Relaxed structures from a DFT study of SiHCl3 adsorbed on Ru/Si-terminated CsCl-type RuSi(110) precovered with 3.1 PF3 per nm²

They can include metastable forms and reference structures, such as a clean host or a free molecule. Learned potentials proposed many of the starting structures, and made any amorphous part.

A slab (Cl3F9HP3Ru32Si33), relaxed in rev-vdW-DF2 with the first 32 atoms held:
81
Lattice="10.1525 0 0 -3.3842 9.5719 0 0 0 27.5" pbc="T T F"
Ru 0.846 1.196 6
Si 3.384 1.196 6
Ru 5.922 1.196 6
Si 8.46 1.196 6
Si 0 3.59 6
Ru 2.538 3.59 6
Si 5.076 3.59 6
Ru 7.614 3.59 6
Ru -0.846 5.982 6
Si 1.692 5.982 6
Ru 4.23 5.982 6
Si 6.768 5.982 6
Si -1.692 8.375 6
Ru 0.846 8.375 6
Si 3.384 8.375 6
Ru 5.922 8.375 6
Si 0 0 8.072
Ru 2.538 0 8.072
Si 5.076 0 8.072
Ru 7.614 0 8.072
Ru -0.846 2.393 8.072
Si 1.692 2.393 8.072
Ru 4.23 2.393 8.072
Si 6.768 2.393 8.072
Si -1.692 4.786 8.072
Ru 0.846 4.786 8.072
Si 3.384 4.786 8.072
Ru 5.922 4.786 8.072
Ru -2.538 7.179 8.072
Si 0 7.179 8.072
Ru 2.538 7.179 8.072
Si 5.076 7.179 8.072
Ru 0.904 1.154 10.148
Ru 5.973 1.153 10.132
Ru 2.478 3.624 10.132
Ru 7.611 3.592 10.088
Ru -0.788 5.949 10.133
Ru 4.236 5.978 10.088
Ru 0.788 8.415 10.148
Ru 5.869 8.42 10.132
Si 3.402 1.219 10.174
Si 8.472 1.222 10.167
Si -0.018 3.572 10.166
Si 5.08 3.591 10.163
Si 1.709 6.003 10.167
Si 6.768 5.979 10.165
Si -1.709 8.349 10.179
Si 3.371 8.354 10.165
Ru -0.842 2.398 12.109
Ru 4.243 2.42 12.091
Ru 5.928 4.783 12.12
Ru 2.55 7.179 12.108
Ru 7.592 7.157 12.097
Si 5.072 0.018 12.218
Si 1.709 2.395 12.21
Si -0.023 7.163 12.223
Si 6.76 9.544 12.214
Ru 7.609 0.014 12.334
Si 6.76 2.423 12.27
Ru 0.845 4.795 12.336
Si 3.416 4.792 12.255
Si 8.436 4.782 12.281
Si 5.079 7.153 12.263
Ru -0.84 9.565 12.364
P 7.634 0.061 14.549
P 2.497 0.035 14.582
P 0.97 4.745 14.551
H 4.574 5.657 15.126
F 1.141 0.353 15.332
F 8.301 1.289 15.282
F 1.969 3.745 15.264
F 1.413 6.047 15.328
F 6.275 0.04 15.355
F 3.408 1.06 15.355
F -0.305 4.395 15.408
F -0.5 8.315 15.401
F 4.975 8.49 15.365
Cl 7.203 6.226 16.203
Cl 5.686 3.26 16.288
Si 5.389 5.283 16.299
Cl 4.413 5.831 18.007

A slab (Cl3F9HP3Ru32Si33), relaxed in rev-vdW-DF2 with the first 32 atoms held:
81
Lattice="10.1525 0 0 -3.3842 9.5719 0 0 0 27.5" pbc="T T F"
Ru 0.846 1.196 6
Si 3.384 1.196 6
Ru 5.922 1.196 6
Si 8.46 1.196 6
Si 0 3.59 6
Ru 2.538 3.59 6
Si 5.076 3.59 6
Ru 7.614 3.59 6
Ru -0.846 5.982 6
Si 1.692 5.982 6
Ru 4.23 5.982 6
Si 6.768 5.982 6
Si -1.692 8.375 6
Ru 0.846 8.375 6
Si 3.384 8.375 6
Ru 5.922 8.375 6
Si 0 0 8.072
Ru 2.538 0 8.072
Si 5.076 0 8.072
Ru 7.614 0 8.072
Ru -0.846 2.393 8.072
Si 1.692 2.393 8.072
Ru 4.23 2.393 8.072
Si 6.768 2.393 8.072
Si -1.692 4.786 8.072
Ru 0.846 4.786 8.072
Si 3.384 4.786 8.072
Ru 5.922 4.786 8.072
Ru -2.538 7.179 8.072
Si 0 7.179 8.072
Ru 2.538 7.179 8.072
Si 5.076 7.179 8.072
Ru 0.844 1.2 10.101
Ru 5.859 1.242 10.127
Ru 7.618 3.588 10.101
Ru 4.227 5.984 10.102
Ru 5.986 8.331 10.127
Ru 0.849 8.373 10.102
Si 3.368 1.179 10.164
Si 8.458 1.193 10.159
Si -0.02 3.562 10.176
Ru 2.528 3.596 10.17
Si 5.091 3.612 10.164
Ru -0.836 5.975 10.17
Si 1.708 6.006 10.178
Si 6.757 5.961 10.164
Si -1.676 8.397 10.164
Si 3.385 8.377 10.159
Ru 2.541 0.005 12.121
Ru 9.291 2.37 12.127
Ru 5.926 4.79 12.121
Ru 2.547 7.192 12.131
Ru 4.229 9.57 12.073
Si 1.672 2.38 12.215
Si 3.394 4.808 12.211
Si 8.455 4.763 12.214
Si 0.017 7.196 12.21
Si 5.062 7.199 12.248
Si 1.716 9.566 12.248
Si 10.123 0.001 12.262
Ru 4.219 2.407 12.315
Si 6.779 2.366 12.262
Ru 0.843 4.782 12.333
Ru -2.522 7.173 12.315
P 4.339 2.322 14.523
P 0.856 4.802 14.534
P 7.513 7.257 14.523
F 5.301 1.274 15.211
F 6.202 7.806 15.214
F 4.831 3.588 15.322
F 0.063 3.697 15.331
F 2.224 4.696 15.319
F 0.315 6.065 15.317
H 3.075 7.949 15.268
F -1.613 8.149 15.321
F 3.054 1.984 15.372
F 7.633 5.933 15.372
Si 3.212 8.143 16.732
Cl 7.763 0.209 17.104
Cl 4.079 6.484 17.554
Cl 1.359 8.42 17.553

A slab (Cl3F9HP3Ru32Si33), relaxed in rev-vdW-DF2 with the first 32 atoms held:
81
Lattice="10.1525 0 0 -3.3842 9.5719 0 0 0 27.5" pbc="T T F"
Ru 0.846 1.196 6
Si 3.384 1.196 6
Ru 5.922 1.196 6
Si 8.46 1.196 6
Si 0 3.59 6
Ru 2.538 3.59 6
Si 5.076 3.59 6
Ru 7.614 3.59 6
Ru -0.846 5.982 6
Si 1.692 5.982 6
Ru 4.23 5.982 6
Si 6.768 5.982 6
Si -1.692 8.375 6
Ru 0.846 8.375 6
Si 3.384 8.375 6
Ru 5.922 8.375 6
Si 0 0 8.072
Ru 2.538 0 8.072
Si 5.076 0 8.072
Ru 7.614 0 8.072
Ru -0.846 2.393 8.072
Si 1.692 2.393 8.072
Ru 4.23 2.393 8.072
Si 6.768 2.393 8.072
Si -1.692 4.786 8.072
Ru 0.846 4.786 8.072
Si 3.384 4.786 8.072
Ru 5.922 4.786 8.072
Ru -2.538 7.179 8.072
Si 0 7.179 8.072
Ru 2.538 7.179 8.072
Si 5.076 7.179 8.072
Ru 0.847 1.194 10.081
Ru 5.915 1.193 10.066
Si 8.453 1.204 10.145
Ru 2.481 3.635 10.141
Ru 7.616 3.601 10.076
Ru 4.178 6.02 10.148
Ru 5.988 8.324 10.133
Si 3.388 1.199 10.162
Si -0.021 3.568 10.17
Si 5.078 3.582 10.168
Ru -0.848 5.989 10.188
Si 1.69 5.985 10.202
Si 6.754 5.952 10.179
Ru 0.896 8.332 10.151
Si -1.671 8.394 10.181
Si 3.4 8.402 10.166
Ru 2.546 0.017 12.109
Ru 7.641 0.03 12.076
Ru 4.235 2.39 12.1
Ru 9.28 2.377 12.094
Ru 5.909 4.751 12.115
Si 0.013 0.036 12.245
Si 5.085 0.053 12.238
Si 1.711 2.364 12.222
Si 8.416 4.761 12.213
Si 0.004 7.187 12.242
Si 5.089 7.173 12.184
Ru 0.817 4.746 12.35
Si 3.388 4.764 12.27
Si 6.75 2.372 12.353
Ru -2.538 7.183 12.358
Ru 2.566 7.225 12.363
P 0.68 4.379 14.536
P 7.481 7.336 14.563
P 2.806 7.529 14.557
F 0.196 2.965 15.058
H 4.947 4.16 15.128
F 3.337 8.919 15.085
F 6.387 8.274 15.215
F 1.978 4.479 15.436
F 7.164 6.05 15.421
F 3.807 6.622 15.379
F -1.443 7.877 15.389
F -0.269 5.245 15.451
F 1.564 7.408 15.523
Cl 3.961 1.565 15.964
Cl 7.147 2.547 16.08
Si 5.202 3.182 16.204
Cl 4.867 4.027 18.031

A slab (Cl3F9HP3Ru32Si33), relaxed in rev-vdW-DF2 with the first 32 atoms held:
81
Lattice="10.1525 0 0 -3.3842 9.5719 0 0 0 27.5" pbc="T T F"
Ru 0.846 1.196 6
Si 3.384 1.196 6
Ru 5.922 1.196 6
Si 8.46 1.196 6
Si 0 3.59 6
Ru 2.538 3.59 6
Si 5.076 3.59 6
Ru 7.614 3.59 6
Ru -0.846 5.982 6
Si 1.692 5.982 6
Ru 4.23 5.982 6
Si 6.768 5.982 6
Si -1.692 8.375 6
Ru 0.846 8.375 6
Si 3.384 8.375 6
Ru 5.922 8.375 6
Si 0 0 8.072
Ru 2.538 0 8.072
Si 5.076 0 8.072
Ru 7.614 0 8.072
Ru -0.846 2.393 8.072
Si 1.692 2.393 8.072
Ru 4.23 2.393 8.072
Si 6.768 2.393 8.072
Si -1.692 4.786 8.072
Ru 0.846 4.786 8.072
Si 3.384 4.786 8.072
Ru 5.922 4.786 8.072
Ru -2.538 7.179 8.072
Si 0 7.179 8.072
Ru 2.538 7.179 8.072
Si 5.076 7.179 8.072
Ru 0.788 1.236 10.148
Ru 5.869 1.241 10.132
Ru 2.589 3.546 10.132
Ru 7.672 3.547 10.149
Ru -0.906 6.017 10.132
Ru 4.227 5.985 10.088
Ru 5.98 8.342 10.133
Ru 0.852 8.371 10.088
Si 3.371 1.175 10.165
Si 8.444 1.17 10.179
Si 0.018 3.612 10.174
Si 5.088 3.615 10.167
Si 1.696 5.984 10.163
Si 6.75 5.965 10.166
Si -1.675 8.396 10.167
Si 3.384 8.372 10.165
Ru 2.55 0.001 12.108
Ru 0.859 4.813 12.091
Ru 5.927 4.792 12.109
Ru 2.544 7.176 12.12
Ru 4.207 9.55 12.097
Si 1.688 2.411 12.218
Si 6.76 2.365 12.214
Si -1.675 4.788 12.211
Si 6.745 9.556 12.222
Ru 4.226 2.408 12.334
Si 3.376 4.816 12.27
Ru -2.539 7.188 12.336
Si 0.032 7.185 12.255
Si 5.051 7.175 12.281
Si 1.695 9.547 12.263
Ru -0.841 2.385 12.364
P 4.25 2.459 14.55
P 9.264 2.422 14.583
P -2.415 7.142 14.551
H 1.187 8.074 15.126
F 7.907 2.734 15.333
F 4.914 3.689 15.28
F -1.434 6.126 15.267
F -1.947 8.438 15.323
F 9.654 1.128 15.398
F 4.979 1.319 15.367
F 2.891 2.436 15.356
F 0.02 3.446 15.36
F 6.457 6.819 15.409
Cl 3.812 8.625 16.221
Cl 2.284 5.663 16.273
Si 1.994 7.687 16.3
Cl 1.011 8.222 18.008

A slab (Cl3F9HP3Ru32Si33), relaxed in rev-vdW-DF2 with the first 32 atoms held:
81
Lattice="10.1525 0 0 -3.3842 9.5719 0 0 0 27.5" pbc="T T F"
Ru 0.846 1.196 6
Si 3.384 1.196 6
Ru 5.922 1.196 6
Si 8.46 1.196 6
Si 0 3.59 6
Ru 2.538 3.59 6
Si 5.076 3.59 6
Ru 7.614 3.59 6
Ru -0.846 5.982 6
Si 1.692 5.982 6
Ru 4.23 5.982 6
Si 6.768 5.982 6
Si -1.692 8.375 6
Ru 0.846 8.375 6
Si 3.384 8.375 6
Ru 5.922 8.375 6
Si 0 0 8.072
Ru 2.538 0 8.072
Si 5.076 0 8.072
Ru 7.614 0 8.072
Ru -0.846 2.393 8.072
Si 1.692 2.393 8.072
Ru 4.23 2.393 8.072
Si 6.768 2.393 8.072
Si -1.692 4.786 8.072
Ru 0.846 4.786 8.072
Si 3.384 4.786 8.072
Ru 5.922 4.786 8.072
Ru -2.538 7.179 8.072
Si 0 7.179 8.072
Ru 2.538 7.179 8.072
Si 5.076 7.179 8.072
Ru 0.904 1.154 10.148
Ru 5.973 1.153 10.132
Ru 2.478 3.624 10.132
Ru 7.611 3.592 10.088
Ru -0.788 5.949 10.134
Ru 4.236 5.978 10.088
Ru 0.789 8.415 10.148
Ru 5.869 8.42 10.132
Si 3.403 1.219 10.174
Si 8.472 1.222 10.166
Si -0.018 3.572 10.166
Si 5.08 3.591 10.163
Si 1.709 6.003 10.168
Si 6.768 5.979 10.166
Si -1.709 8.349 10.179
Si 3.371 8.354 10.165
Ru -0.842 2.397 12.109
Ru 4.243 2.421 12.09
Ru 5.928 4.783 12.12
Ru 2.55 7.179 12.109
Ru 7.592 7.157 12.098
Si 5.073 0.018 12.218
Si 1.71 2.395 12.209
Si -0.023 7.163 12.224
Si 6.76 9.544 12.214
Ru 7.609 0.014 12.334
Si 6.76 2.423 12.271
Ru 0.844 4.794 12.337
Si 3.416 4.793 12.255
Si 8.436 4.782 12.281
Si 5.078 7.153 12.262
Ru -0.839 9.566 12.364
P 7.639 0.058 14.55
P 2.498 0.045 14.582
P 0.965 4.732 14.552
H 4.591 5.653 15.129
F 1.145 0.375 15.331
F 8.302 1.288 15.282
F 1.994 3.759 15.26
F 1.364 6.041 15.341
F 6.282 0.03 15.359
F 3.417 1.067 15.35
F -0.301 4.333 15.4
F -0.505 8.326 15.407
F 4.989 8.489 15.361
Cl 7.227 6.225 16.188
Cl 5.706 3.263 16.302
Si 5.412 5.286 16.301
Cl 4.448 5.848 18.011

A slab (Cl3F9HP3Ru32Si33), relaxed in rev-vdW-DF2 with the first 32 atoms held:
81
Lattice="10.1525 0 0 -3.3842 9.5719 0 0 0 27.5" pbc="T T F"
Ru 0.846 1.196 6
Si 3.384 1.196 6
Ru 5.922 1.196 6
Si 8.46 1.196 6
Si 0 3.59 6
Ru 2.538 3.59 6
Si 5.076 3.59 6
Ru 7.614 3.59 6
Ru -0.846 5.982 6
Si 1.692 5.982 6
Ru 4.23 5.982 6
Si 6.768 5.982 6
Si -1.692 8.375 6
Ru 0.846 8.375 6
Si 3.384 8.375 6
Ru 5.922 8.375 6
Si 0 0 8.072
Ru 2.538 0 8.072
Si 5.076 0 8.072
Ru 7.614 0 8.072
Ru -0.846 2.393 8.072
Si 1.692 2.393 8.072
Ru 4.23 2.393 8.072
Si 6.768 2.393 8.072
Si -1.692 4.786 8.072
Ru 0.846 4.786 8.072
Si 3.384 4.786 8.072
Ru 5.922 4.786 8.072
Ru -2.538 7.179 8.072
Si 0 7.179 8.072
Ru 2.538 7.179 8.072
Si 5.076 7.179 8.072
Ru 0.841 1.2 10.09
Ru 5.863 1.232 10.133
Ru 2.595 3.556 10.131
Ru 7.622 3.584 10.088
Ru -0.898 6.027 10.132
Ru 4.174 6.022 10.146
Ru 0.904 8.334 10.149
Ru 5.973 8.333 10.13
Si 3.366 1.179 10.167
Si 8.464 1.2 10.165
Si -0.002 3.585 10.167
Si 5.094 3.61 10.165
Si 1.675 5.957 10.177
Si 6.757 5.961 10.163
Si -1.68 8.4 10.168
Si 3.402 8.4 10.174
Ru 2.542 0.005 12.111
Ru 7.628 0.028 12.092
Ru -0.844 2.389 12.126
Ru 0.824 4.765 12.095
Ru 5.935 4.785 12.105
Si 5.092 0.007 12.214
Si 3.358 4.773 12.215
Si -0.007 7.154 12.214
Si 5.075 7.2 12.213
Si -0.007 0.025 12.273
Si 1.665 2.388 12.275
Ru 4.232 2.409 12.332
Si 6.798 2.395 12.267
Si 8.465 4.755 12.266
Ru 7.605 7.185 12.33
Ru 2.548 7.173 12.361
P 4.317 2.45 14.546
P -2.525 7.161 14.548
P 2.514 7.222 14.579
F 5.038 1.281 15.33
F 5.048 3.654 15.259
F -1.601 6.145 15.322
F 6.295 6.871 15.344
F 1.171 7.598 15.33
F 3.469 8.214 15.342
F -2.095 8.47 15.321
F 2.989 2.474 15.398
F 2.847 5.918 15.402
H 3.152 0.036 16.942
Si 0.052 9.107 18.297
Cl 2.067 8.84 18.522
Cl -0.907 7.323 18.578
Cl 2.773 0.895 19.67

A slab (F9P3Ru32Si32), relaxed in rev-vdW-DF2 with the first 32 atoms held:
76
Lattice="10.1525 0 0 -3.3842 9.5719 0 0 0 27.5" pbc="T T F"
Ru 0.846 1.196 6
Si 3.384 1.196 6
Ru 5.922 1.196 6
Si 8.46 1.196 6
Si 0 3.59 6
Ru 2.538 3.59 6
Si 5.076 3.59 6
Ru 7.614 3.59 6
Ru -0.846 5.982 6
Si 1.692 5.982 6
Ru 4.23 5.982 6
Si 6.768 5.982 6
Si -1.692 8.375 6
Ru 0.846 8.375 6
Si 3.384 8.375 6
Ru 5.922 8.375 6
Si 0 0 8.072
Ru 2.538 0 8.072
Si 5.076 0 8.072
Ru 7.614 0 8.072
Ru -0.846 2.393 8.072
Si 1.692 2.393 8.072
Ru 4.23 2.393 8.072
Si 6.768 2.393 8.072
Si -1.692 4.786 8.072
Ru 0.846 4.786 8.072
Si 3.384 4.786 8.072
Ru 5.922 4.786 8.072
Ru -2.538 7.179 8.072
Si 0 7.179 8.072
Ru 2.538 7.179 8.072
Si 5.076 7.179 8.072
Ru 0.904 1.155 10.148
Ru 5.974 1.153 10.131
Ru 2.479 3.625 10.132
Ru 7.609 3.593 10.089
Ru -0.788 5.949 10.131
Ru 4.237 5.978 10.088
Ru 0.79 8.415 10.147
Ru 5.871 8.42 10.132
Si 3.402 1.221 10.174
Si 8.473 1.221 10.167
Si -0.018 3.572 10.166
Si 5.079 3.593 10.165
Si 1.71 6.003 10.166
Si 6.766 5.978 10.167
Si -1.709 8.351 10.177
Si 3.373 8.353 10.165
Ru -0.844 2.4 12.109
Ru 4.246 2.419 12.092
Ru 5.922 4.783 12.126
Ru 2.549 7.18 12.107
Ru 7.595 7.156 12.095
Si 5.076 0.02 12.214
Si 1.709 2.399 12.214
Si -0.025 7.165 12.215
Si 6.763 9.545 12.214
Ru 7.612 0.007 12.333
Si 6.76 2.417 12.272
Ru 0.848 4.795 12.333
Si 3.41 4.786 12.271
Si 8.43 4.78 12.27
Si 5.08 7.148 12.267
Ru -0.84 9.571 12.363
P 0.883 4.825 14.55
P 2.536 0.029 14.581
P 7.642 0.015 14.551
F 3.402 1.102 15.343
F 8.229 1.273 15.304
F 1.406 3.566 15.348
F 1.758 5.917 15.283
F 5.055 8.48 15.343
F 1.18 0.262 15.36
F -0.45 5.041 15.366
F -0.369 8.328 15.385
F 2.902 9.472 15.354
